DFT results

Compound, Space group, Method, Remark, Enthalpy of formation [eV per atom]
zirconium aluminum carbide (Zr3AlC), "Pm-3m, No. 221", WC, doubtful: it includes the strain energy of another functional's geometry, -0.6